Simulation summary

formula; symmetry; case; functional; remark; result
Al3As8B3Ga2; P-6m2, no. 187; -; rev-vdW-DF2; -; ΔEf 0.40 eV/atom
Li6UO6; R-3m; +3% biaxial strain in the (0001) plane; r2SCAN meta-GGA; -; strain along the (0001) plane normal -1.467 %
CdHg3STe3; Amm2, no. 38; -; SCAN; -; volume per atom 32.2 Å³ per atom
Br6CsI3Rb2; C2/m, no. 12; -; HSE06 hybrid DFT; -; volume per atom 40.8 Å³ per atom
Hf6MnPd4Ti; I4mm, no. 107; shear strain of +4.5% between the [110] and [001] directions; PET-OMat-S (machine-learned potential); not the ground state; "strain energy per atom 6.978 meV atom⁻¹; tangential stress 2.735 GPa"
IrSb2Zr6; P-62m, no. 189; -1.2% isotropic strain within the (0001) plane; MACE-MPA-0 (machine-learned potential); -; volume per atom 21.5 Å³ per atom
PtS4Zr; P2/m, no. 10; uniaxial strain ε = -1% along [001]; rVV10; -; "hole effective mass mh* harmonically averaged over directions 0.573 mₑ; strain energy per atom 0.545 meV atom⁻¹; applied uniaxial stress (σ > 0 for tension) -0.830 GPa"
Y3Rh2PtIn3; P-62m; -; r²SCAN-L; -; computed Eg 0.00 eV